Ge on Mo's site in free-standing monolayer 2H-MoS2 by r2SCAN+rVV10 (remark: not checked against measurements) → formation energy when neutral (from diamond-structure Ge and bcc Mo) 5.39 eV
O adatom on freestanding 1L-WSe2 (2H, biaxial strain ε = +4%) by HSE06 (remark: the same atoms are lower as another defect; not checked against measurements) → formation enthalpy of the neutral defect with respect to O2(g) 0.56 eV
free-standing 2H-WS2 monolayer containing Ta_W beside V_S by r2SCAN+rVV10 (remark: not checked against measurements) → formation energy when neutral (from bcc Ta, bcc W and α-S) 2.47 eV